{"compound": "Co3Al2B2(100)", "space_group": "Cmmm", "system": "film thickness 5.8 Å", "method": "BEEF-vdW", "remark": "doubtful: the cells may differ in a second way, such as a distortion that only some of them made, so their differences needn't come from the stated change", "work function [eV]": 4.65}
{"compound": "Mn5Fe", "space_group": "Cmmm", "method": "MEAM (force field)", "lowest optical phonon at the zone centre (negative if imaginary) [cm⁻¹]": 101.9}
{"compound": "L12 UAl3", "method": "MS-PBEl", "density of states within about 0.4 eV of the Fermi level [states/eV per atom]": 1.290, "largest spin moment on one atom [μB]": 2.147}
{"compound": "hexagonal CrSi2", "system": "substitutional Y impurity at the Cr site (Y_Cr), 1/9 substitution", "method": "HSE06", "remark": "doubtful", "theoretical gap between filled and empty levels [eV]": 0.000, "net spin moment of the cell [μB]": 0.500, "largest spin moment on one atom [μB]": 1.297}